We ran ωB97X-D3(BJ) on the transition state of the gas-phase protolysis W(OH)3Br2 + H2O → W(OH)4Br + HBr (doublet path, step 1 of 2) and found that its H-Br bond distance (bond that forms during the reaction) is 1.98 Å and its Mayer bond order for the hydrogen–bromine bond established in the course of the reaction is 0.32. We ran ωB97X-D3(BJ) on the pre-reactive complex in the gas-phase reaction of MoBr4 with CH3CH(CH3)OH forming Mo(CH3CH(CH3)O)Br3 and HBr (triplet) and found that its H-Br bond distance (bond that forms during the reaction) is 2.72 Å and its Mayer bond order for the hydrogen–bromine bond established in the course of the reaction is 0.00.